reaction Ru(acac)2(CO)2* → Ru(acac)(CO)2* + acac* on Ru(10-15), acac: acetylacetonate by harmonic transition-state theory on optB88-vdW//rev-vdW-DF2 (remark: the same calculation in rev-vdW-DF2 missed its lab check on barriers; DFT didn't follow the whole path) => log10(kf/s⁻¹) at 200 °C 12.2, log10(kf/s⁻¹) at 300 °C 12.3, log10(kf/s⁻¹) at 400 °C 12.3, log10 of the reverse rate coefficient in s⁻¹ per surface site at 300 °C, for unit coverages of the reacting species -13.4, log10 of the reaction probability per incident gas molecule at 300 °C 0.0
loss of a C atom from CCCC* to the Mo(110) surface, leaving CCC* + C* by harmonic transition-state theory on optB88-vdW//rev-vdW-DF2 (remark: the same calculation in rev-vdW-DF2 missed its lab check on barriers) => log10(kf/s⁻¹) at 200 °C -1.5, log10(kf/s⁻¹) at 300 °C 1.0, log10(kf/s⁻¹) at 400 °C 2.9, log10 of the reverse rate coefficient in s⁻¹ per surface site at 300 °C, for unit coverages of the reacting species 0.5
*CH3CC(O)CCHCHC → *CH2CC(O)CCHCHC + *H over Ir(111) by harmonic transition-state theory on optB88-vdW//rev-vdW-DF2 (remark: the same calculation in rev-vdW-DF2 missed its lab check on barriers) => log10(kf/s⁻¹) at 200 °C 10.6, log10(kf/s⁻¹) at 300 °C 11.1, log10(kf/s⁻¹) at 400 °C 11.5, log10 of the reverse rate coefficient in s⁻¹ per surface site at 300 °C, for unit coverages of the reacting species 7.4
the reaction cyclo[CH2CH2CH2CH2CH2]* → cyclo[CH2CH2CH2CH2CH]* + H* on Rh(211) by harmonic transition-state theory on r²SCAN+rVV10//rev-vdW-DF2 (remark: the same calculation in rev-vdW-DF2 missed its lab check on barriers; the slab's lower magnetic state isn't used) => log10(kf/s⁻¹) at 200 °C 10.7, log10(kf/s⁻¹) at 300 °C 11.0, log10(kf/s⁻¹) at 400 °C 11.2, log10 of the reverse rate coefficient in s⁻¹ per surface site at 300 °C, for unit coverages of the reacting species 5.3, log10 of the reaction probability per incident gas molecule at 300 °C 0.0